{"compound": "InGaAlP3", "space_group": "P3m1", "system": "neutral interstitial aluminum, 24-atom cell, chemical potentials of the pure elements", "method": "PBEsol", "remark": "doubtful", "energy of formation [eV]": 2.41}
{"compound": "ordered In0.75Ga0.25As", "space_group": "P-43m", "system": "neutral arsenic vacancy, 32-atom cell, chemical potentials of the pure elements", "method": "PET-OMat-S (machine-learned potential)", "energy of formation [eV]": 2.11}
{"compound": "LuYCo4", "space_group": "F-43m", "system": "neutral yttrium vacancy, 24-atom cell, chemical potentials of the pure elements", "method": "MACE-MPA-0 (machine-learned potential)", "energy of formation [eV]": 1.04}
{"compound": "SnSi3CGe3", "space_group": "R3m", "system": "neutral Si-on-C antisite, 32-atom cell, from the pure elements", "method": "PET-OMat-S (machine-learned potential)", "energy of formation [eV]": -0.84}
{"compound": "InAlPSb", "space_group": "P3m1", "system": "neutral P-on-Al antisite, 36-atom cell, from the pure elements", "method": "r2SCAN", "remark": "doubtful", "energy of formation [eV]": 2.31}
{"compound": "ordered Sn0.25Ge0.125Si0.625", "space_group": "R3m", "system": "neutral tin vacancy (site 1 of 2), 32-atom cell, chemical potentials of the pure elements", "method": "MACE-MPA-0 (machine-learned potential)", "energy of formation [eV]": 1.08}
{"compound": "ordered NaGa0.5Al0.5O2", "space_group": "Pc", "system": "neutral oxygen vacancy (site 4 of 4), 32-atom cell, chemical potentials of the pure elements", "method": "SevenNet-l3i5 (machine-learned potential)", "energy of formation [eV]": 4.45}
{"compound": "In3Sb2As", "space_group": "P21", "system": "neutral antimony-on-arsenic antisite, 24-atom cell, chemical potentials of the pure elements", "method": "PBEsol", "remark": "doubtful: it includes the strain energy of another functional's geometry", "energy of formation [eV]": 0.15}
{"compound": "Mg3FeB8", "space_group": "Cmmm", "system": "neutral Mg vacancy (site 1 of 2), 24-atom cell, from the pure elements", "method": "PBE", "energy of formation [eV]": 1.93}
{"compound": "HfZr4C2N3", "space_group": "Cm", "system": "neutral Zr vacancy (site 2 of 4), 30-atom cell, from the pure elements", "method": "PET-OMat-S (machine-learned potential)", "energy of formation [eV]": 3.65}
{"compound": "galena (PbS)", "space_group": "Fm-3m", "system": "neutral S vacancy, 32-atom cell, S-rich", "method": "PBE", "energy of formation [eV]": 2.07}
{"compound": "Sn2Si3Ge5", "space_group": "Cm", "system": "neutral Ge vacancy (site 4 of 5), 30-atom cell, from the pure elements", "method": "SevenNet-l3i5 (machine-learned potential)", "energy of formation [eV]": 1.65}
{"compound": "ordered MoS0.5SeTe0.5", "space_group": "P3m1", "system": "neutral tellurium-on-molybdenum antisite (next to 3 S and 3 Se), 24-atom cell, chemical potentials of the pure elements", "method": "r²SCAN+rVV10", "remark": "doubtful: it includes the strain energy of another functional's geometry", "energy of formation [eV]": 5.72}
{"compound": "sodium tetrafluoroaurate", "space_group": "I4/mcm", "system": "neutral interstitial fluorine, 24-atom cell, chemical potentials of the pure elements", "method": "PBE", "remark": "doubtful: it includes the strain energy of another functional's geometry", "energy of formation [eV]": 0.84}
{"compound": "NaLaNi4Si2", "space_group": "P-6m2", "system": "neutral interstitial lanthanum, 32-atom cell, chemical potentials of the pure elements", "method": "LDA", "remark": "doubtful: it includes the strain energy of another functional's geometry", "energy of formation [eV]": -2.13}
{"compound": "ordered NaTa0.5Nb0.5O3", "space_group": "R-3", "system": "neutral niobium vacancy, 40-atom cell, chemical potentials of the pure elements", "method": "PET-OMat-S (machine-learned potential)", "energy of formation [eV]": 16.58}
{"compound": "CSi9", "space_group": "I-4m2", "system": "neutral Li interstitial, 50-atom cell, C-rich", "method": "PBE", "energy of formation [eV]": -0.01}
{"compound": "ordered Ga0.5Al0.5P0.5Sb0.5", "space_group": "P3m1", "system": "neutral phosphorus-on-gallium antisite, 36-atom cell, chemical potentials of the pure elements", "method": "MACE-MPA-0 (machine-learned potential)", "energy of formation [eV]": 1.93}
{"compound": "2H-tin disulfide", "space_group": "P-3m1", "system": "neutral interstitial sulfur, biaxially strained by +1% in the (0001) plane, supercell of 27 atoms, tin-rich", "method": "LDA", "energy of formation [eV]": 2.06}
{"compound": "Y2ScInN4", "space_group": "I4/mmm", "system": "neutral In vacancy, 32-atom cell, from the pure elements", "method": "MACE-MPA-0 (machine-learned potential)", "energy of formation [eV]": 3.16}
{"compound": "AuCuAl4", "space_group": "I422", "system": "neutral Cu-on-Au antisite, 24-atom cell, from the pure elements", "method": "PBE", "remark": "doubtful: it includes the strain energy of another functional's geometry", "energy of formation [eV]": -0.05}
{"compound": "ordered In0.5Al0.5As", "space_group": "P1", "system": "neutral arsenic vacancy (site 1 of 6), 24-atom cell, chemical potentials of the pure elements", "method": "SevenNet-l3i5 (machine-learned potential)", "energy of formation [eV]": 3.14}
{"compound": "Cd2HgCl6", "system": "neutral Cd vacancy in a sheet, 27-atom cell, from the pure elements", "method": "PBE", "energy of formation [eV]": 5.04}
{"compound": "ordered In0.5Ga0.5P0.75Sb0.25", "space_group": "Cmm2", "system": "neutral gallium-on-antimony antisite, 32-atom cell, chemical potentials of the pure elements", "method": "PET-OMat-S (machine-learned potential)", "energy of formation [eV]": 1.12}